Compound & Case & Theory & Remark & IR band strength gained per cell, quoted for a single line with the same peak height [km/mol] \\
\hline
hydroxylated α-cristobalite SiO$_2$(101) (single silanols, 4.9 OH/nm²) & gain peak (mostly the B-O stretch of O bonded to B and Si) in the infrared difference spectrum (after less before, reacting groups only, field normal to the surface, 20 cm-1 line width) of the step O-H* + BCl3 → O-BCl2* + HCl, 1.6 nm² cell & r2SCAN+rVV10 & not checked against measurements; the product may have lower forms & 400 \\